Calculated properties

Calculations on a lead dopant on a silver site (Pb_Ag) in Ca2AgAl7 [P4mm] (1 in every 4 substituted) with r²SCAN yield a lattice constant a of 4.269 Å, a lattice constant c of 11.52 Å, a mean distance from the doped site to its 5 nearest neighbours of 2.828 Å and a change in volume per atom of 1.976 %. Calculations on YCoRuGe2 [I-4m2] with GGA-PBEsol yield a lattice constant a of 4.042 Å, a lattice constant c of 9.998 Å, a density of 8.016 g/cm³, a mean distance to the nearest neighbour of 2.518 Å and a shortest distance between two atoms of 2.366 Å. Calculations on Be substituting for Si in Co2AlSi2 [P-3m1] (8.33% Be) with r²SCAN yield a lattice constant a of 3.888 Å, a lattice constant c of 4.578 Å, a mean distance from the doped site to its 11 nearest neighbours of 2.521 Å and a change in volume per atom of -0.423 %. With r²SCAN, we obtain for a manganese dopant on a chromium site (Mn_Cr) in TaCrGa [C2/m] (1 in every 12 substituted) a lattice constant a of 8.520 Å, a lattice constant b of 5.028 Å, a lattice constant c of 4.874 Å and a change in volume per atom of -0.279 %. Calculations on CaPdO3 [P6322] with r²SCAN yield a lattice constant a of 5.436 Å and a lattice constant c of 5.322 Å. With r²SCAN, we obtain for In substituting for Mg (site 1 of 2) in MgCd2ZnO4 [Cm] (1 in 4) a lattice constant a of 12.51 Å, a lattice constant b of 3.423 Å, a lattice constant c of 12.01 Å, a mean distance from the doped site to its 4 nearest neighbours of 2.087 Å and a change in volume per atom of 2.030 %. Calculations on a molybdenum dopant on a niobium site (Mo_Nb) in Hf2ZrNbN4 [Pmm2] (1 in every 4 substituted) with r²SCAN yield a lattice constant a of 3.190 Å, a lattice constant b of 4.509 Å, a lattice constant c of 6.403 Å, a mean distance from the doped site to its 6 nearest neighbours of 2.290 Å and a change in volume per atom of -0.194 %. Calculations on a nickel dopant on a palladium site (Ni_Pd) in Rh2PdAl3 [P4/mmm] (1 in every 4 substituted) with r²SCAN yield a lattice constant a of 2.954 Å, a lattice constant c of 9.189 Å, a mean distance from the doped site to its 14 nearest neighbours of 2.754 Å and a change in volume per atom of -1.488 %. With r²SCAN, we obtain for HfZrAg [P4/nmm] a lattice constant a of 3.139 Å, a lattice constant c of 12.71 Å, a density of 10.01 g/cm³, a mean distance to the nearest neighbour of 3.022 Å and a shortest distance between two atoms of 2.867 Å. Calculations on a tellurium dopant on a niobium site (Te_Nb) in fergusonite YNbO4 (1 in every 8 substituted) with HSE yield a lattice constant a of 7.037 Å, a lattice constant b of 10.99 Å, a lattice constant c of 5.082 Å, a mean distance from the doped site to its 4 nearest neighbours of 1.936 Å and a change in volume per atom of 0.696 %. With r²SCAN, we obtain for Ge substituting for Cu in Pt7Cu [Fm-3m] (1 in 4) a lattice constant a of 7.822 Å, a mean distance from the doped site to its 12 nearest neighbours of 2.778 Å and a change in volume per atom of 0.621 %. With r²SCAN+rVV10, we obtain for GeZrSSe3 [P1] a lattice constant a of 3.573 Å, a lattice constant b of 6.591 Å, a lattice constant c of 7.426 Å, a density of 4.806 g/cm³, a mean distance to the nearest neighbour of 2.485 Å and a mean distance from Zr to its 6 nearest neighbours of 2.672 Å. Calculations on Ca2Pd2Si [Fdd2] with r²SCAN yield a lattice constant a of 9.917 Å, a lattice constant b of 15.13 Å and a lattice constant c of 5.598 Å. Calculations on C substituting for P (site 1 of 3) in Ta5NbAs3P3 [P3m1] (1 in 9) with r²SCAN yield a lattice constant a of 3.346 Å, a lattice constant c of 20.24 Å, a mean distance from the doped site to its 6 nearest neighbours of 2.369 Å and a change in volume per atom of -1.444 %. Calculations on Sn substituting for Al (4-fold site) in Sr3Pd2Al9 [Immm] (11.1% Sn) with r²SCAN yield a lattice constant a of 4.461 Å, a lattice constant b of 10.57 Å, a lattice constant c of 12.88 Å, a mean distance from the doped site to its 4 nearest neighbours of 2.833 Å and a change in volume per atom of 2.852 %. Calculations on a vanadium dopant on a germanium site in stannite Cu2ZnGeS4 (1 in every 4 substituted) with r²SCAN yield a lattice constant a of 5.290 Å, a lattice constant c of 10.59 Å, a mean distance from the doped site to its 4 nearest neighbours of 2.249 Å and a change in volume per atom of -0.018 %. With r²SCAN, we obtain for a silicon dopant on an arsenic site (Si_As) in CdSnPAs [I212121] (1 in every 10 substituted) a lattice constant a of 6.000 Å, a lattice constant b of 6.047 Å, a lattice constant c of 11.82 Å, a mean distance from the doped site to its 4 nearest neighbours of 2.557 Å and a change in volume per atom of -0.252 %. With r²SCAN, we obtain for a titanium dopant on a molybdenum site (Ti_Mo) in A15 Mo3Pt [Pm-3n] (1 in every 24 substituted) a lattice constant a of 4.987 Å, a mean distance from the doped site to its 14 nearest neighbours of 2.903 Å and a change in volume per atom of 0.124 %. Calculations on a zinc dopant on a gallium site (Zn_Ga) in BaGaBO3F2 [P63/m] (1 in every 6 substituted) with r²SCAN yield a lattice constant a of 4.904 Å, a lattice constant c of 9.566 Å, a mean distance from the doped site to its 5 nearest neighbours of 1.963 Å and a change in volume per atom of 0.297 %. With r²SCAN, we obtain for a zinc dopant on an indium site (Zn_In) in AgIn2SbTe2 [Cm] (1 in every 12 substituted) a lattice constant a of 7.933 Å, a lattice constant b of 13.77 Å, a lattice constant c of 7.542 Å, a mean distance from the doped site to its 4 nearest neighbours of 2.690 Å and a change in volume per atom of -1.706 %. Calculations on Sc4PS4 [I4/m] with r²SCAN yield a lattice constant a of 8.274 Å and a lattice constant c of 5.224 Å. Calculations on a cadmium dopant on a zinc site (Cd_Zn) (site 3 of 5) in Ba2AgZn7 [P-4m2] (1 in every 28 substituted) with r²SCAN (remark: doubtful: the k-mesh, or the interpolation on it, may be too coarse) yield a lattice constant a of 4.560 Å and a lattice constant c of 10.79 Å. With HSE, we obtain for YLuBi2O8 [C2] a lattice constant a of 7.204 Å, a lattice constant b of 11.06 Å, a lattice constant c of 5.200 Å, a density of 8.698 g/cm³, a mean distance to the nearest neighbour of 2.062 Å and a β of the conventional cell of 131.8 °. Calculations on YGaAl2 [P4/mmm] with r²SCAN yield a lattice constant a of 4.220 Å, a lattice constant c of 4.273 Å, a density of 4.639 g/cm³, a mean distance to the nearest neighbour of 2.984 Å and a mean distance from Ga to its 12 nearest neighbours of 2.997 Å. With r²SCAN, we obtain for Ru substituting for Ir (site 2 of 3) in Sc3Ir2Ni [P-3m1] (1 in 12) a lattice constant a of 4.519 Å, a lattice constant c of 11.05 Å, a mean distance from the doped site to its 8 nearest neighbours of 2.760 Å and a change in volume per atom of -0.175 %. Calculations on Cl substituting for O (site 4 of 4) in BaSnTi2O6 [P4mm] (1 in 24) with GGA-PBEsol yield a lattice constant a of 3.885 Å, a lattice constant c of 8.698 Å, a mean distance from the doped site to its nearest neighbour of 2.325 Å and a change in volume per atom of 3.144 %. With HSE, we obtain for Ba2SeTe [Pmmn] a lattice constant a of 4.815 Å, a lattice constant b of 6.868 Å, a lattice constant c of 9.694 Å, a density of 4.986 g/cm³, a mean distance to the nearest neighbour of 3.352 Å and a shortest distance between two atoms of 3.310 Å. Calculations on a germanium dopant on a boron site (Ge_B) in LiBC [P63/mmc] (1 in every 18 substituted) with r²SCAN yield a lattice constant a of 2.774 Å, a lattice constant c of 7.059 Å, a mean distance from the doped site to its 3 nearest neighbours of 1.806 Å and a change in volume per atom of 3.506 %. With r²SCAN, we obtain for an aluminum dopant on a tin site (Al_Sn) in La5Sn2O12 [C2/m] (1 in every 4 substituted) a lattice constant a of 13.01 Å, a lattice constant b of 6.145 Å, a lattice constant c of 7.755 Å, a mean distance from the doped site to its 6 nearest neighbours of 1.930 Å and a change in volume per atom of -1.806 %. Calculations on Mg3Ir2RhSn3 [P-62m] with r²SCAN yield a lattice constant a of 7.538 Å and a lattice constant c of 3.268 Å. Calculations on a gold dopant on a platinum site (Au_Pt) in TiCo2Pt [P4/mmm] (12.5% Au doping) with r²SCAN yield a lattice constant a of 3.709 Å, a lattice constant c of 3.760 Å and a mean distance from the doped site to its 12 nearest neighbours of 2.653 Å. Calculations on a germanium dopant on a silicon site (Ge_Si) in wurtzite-stannite Cu2ZnSiS4 (1 in every 4 substituted) with r²SCAN yield a lattice constant a of 7.338 Å, a lattice constant b of 6.429 Å, a lattice constant c of 6.129 Å, a mean distance from the doped site to its 4 nearest neighbours of 2.242 Å and a change in volume per atom of 0.875 %.